Computed values

| Compound | Space group | System | Functional | Remark | Magnetic moment per atom [μB/atom] | experiment |
|---|---|---|---|---|---|---|
| CsK2MnSe4 | I-42m | spins parallel | r²SCAN | - | 0.2 | - |
| CuF₆InRb | P312, #149 | - | r²SCAN | - | 0.1 | - |
| CrPt₃ | I4/mmm, #139 | spins up-up-down-down | TM | - | 0.0 | CrPt3 (Cu3Au type, Pm-3m): saturation moment per atom 0.545 μB (0 K, ordered state) |
| TiV₃W₈ | P4̄m2, #115 | - | r²SCAN | - | 0.2 | - |
| Br₃Cs₂I₃Mo | P3̄m1, #164 | +2% biaxial strain in the (0001) plane | GGA-PBEsol | - | 0.2 | - |
| MnPb₄ | Fmmm, #69 | -2% biaxial strain in the (001) plane | GGA-PBEsol | not the ground state | 0.0 | - |
| F₆SrV | R3̄m, #166 | - | r²SCAN | - | 0.1 | - |
| SFWO | Fm3̄m, #225 | - | GGA-PBEsol | - | 0.4 | - |
| Fe₆MoTi₅ | Immm, #71 | +3.6% uniaxial strain along [100] | GGA-PBEsol | - | 0.1 | - |
| RhS₄Se₂V₂ | P3m1, #156 | - | r2SCAN+rVV10 | - | 0.2 | - |
| Mo4ReS9Te | Cm | -0.8% biaxial strain in the (001) plane | r2SCAN+D3(BJ) | - | 0.0 | - |
| Co3RuAg6Cu6 | Pm | +1% uniaxial strain along [100] | HSE | - | 0.5 | - |
| Cl₄MnSr | P2/m, #10 | spins 120° spiral | LDA | - | 0.0 | - |
| Co2Ge | P-62m | - | r²SCAN | - | 0.8 | - |
| Co₇Fe₂Pd₃ | Cm, #8 | - | BEEF-vdW | - | 1.5 | - |
| FeCl2 | - | sheet | GGA-PBEsol | - | 1.3 | - |